DFT results

Sc₂TaB₂ [No. 15] by vdW-DF-cx → density of states within about 0.4 eV of the Fermi energy 0.773 states/eV per atom
Y₄ScAs₅ [No. 87], Ti_Sc center, 1 out of 4 by PBEsol → density of states within about 0.4 eV of the Fermi energy 0.176 states/eV per atom
SrPd4Ag [F-43m] by MS1 → density of states within about 0.4 eV of the Fermi energy 0.608 states/eV per atom
Sc6Te3SeS2 [C2/m], Cl substituting for S, 16.7% Cl by PBEsol → density of states within about 0.4 eV of the Fermi energy 0.473 states/eV per atom